| crystal | symmetry | system | method | result |
|---|---|---|---|---|
| cesium beryllium iodide (CsBeI$_3$) | No. 71 | - | DFT-HSE06 | calculated minimum direct energy gap 4.96 eV |
| RhO(OH) | R3m | - | DFT-r2SCAN | formation energy per atom -0.97 eV atom⁻¹ |
| Cd$_3$PI$_2$Br | No. 6 | - | HSE06+D3 | magnetic moment 0.00 μ_B/atom |
| K2(BF4)F | P21/c | - | r2SCAN+rVV10 | min. optical phonon freq. (Γ point) 21 cm-1; maximum zone-center phonon frequency with LO-TO splitting 1146 cm-1 |
| bismuth sulfide (Bi$_2$S$_3$) | No. 164 | temperature: 300, bands: hse06, carriers: electrons, doping: 19 | r2SCAN's bands fitted to HSE06's (with spin-orbit coupling) | E$_g$ used (HSE06+SOC) 0.76 eV |
| ThSbTe | P4/nmm | - | DFT-r2SCAN | unscreened plasma frequency ω$_p$ from the r²SCAN functional 4.14 eV; r2SCAN resistivity of a square wire of width 8 nm at 300 K 41.4 uOhm cm; r2SCAN electron-phonon resistivity at 77 K in the Ziman approximation 6.18 uOhm cm; phonon-limited temperature coefficient of resistivity α (r2SCAN, 300 K) 0.35 % per K; τ$_{Drude}$ (300 K, r2SCAN) 9.4 fs; resistivity anisotropy ρ$_{max}$/ρ$_{min}$ 19.78 |
| ordered W$_{0.5}$Mo$_{0.5}$Se$_2$ | No. 25 | start: r²SCAN | derived from G0W0 from r2SCAN | calculated absolute difference between the G0W0 band gap and 1.7 eV 0.12 eV |
| ZrNiSiH | No. 187 | - | phonons alone in PBEsol, at 300 K | electron mean free path λ (300 K) 4.2 nm |
| AgMnIO$_6$ | No. 149 | - | r2SCAN+U | magnetic moment 0.33 μ_B/atom |
| SrCuN | P42/mmc | temperature: 300, doping: 20 | r2SCAN with spin-orbit coupling | conductivity effective mass at an electron concentration of 10²⁰ cm⁻³ and 300 K 0.31 m_e; hole m*$_{cond}$ at p = 10²⁰ cm⁻³ and 300 K 0.85 m_e; peak thermoelectric power factor (PF) for holes at 300 K with a constant relaxation time of 10 fs 27.5 μW/(cm K²); doping-optimized p-type power factor along the most favorable axis at 300 K for a 10 fs scattering time 39.7 μW/(cm K²) |
| Mo2TeO8 | P-3m1 | - | r2SCAN+D4 | magnetic moment 0.00 μ_B/atom |
| BaCa2Au4 | Immm | - | DFT-PBEsol | ω$_{ln}$ 7.3 meV; electron–phonon coupling constant times mean square phonon energy 25 meV² |
| cubic TlI | - | - | r2SCAN+rVV10 | dn_avg/dP 59.91 10⁻³ per GPa; highest photoelastic stress coefficient 128.68 per TPa; maximum M$_2$ (longitudinal acoustic mode) 426.9 10⁻¹⁵ s³/kg |
| Na6SeI | Amm2 | - | r2SCAN+rVV10, for the best-conducting or the mean polarisation | lowest plasmon energy (best-conducting or mean polarization) 2.33 eV |
| TlPbBi | P-6m2 | - | anisotropic Eliashberg theory in PBEsol | critical temperature within the anisotropic Migdal–Eliashberg formalism 4.0 K |
| NaLi$_3$(BF$_4$)$_4$ | No. 10 | - | DFT-r2SCAN | volume per atom 10.7 Å³ per atom |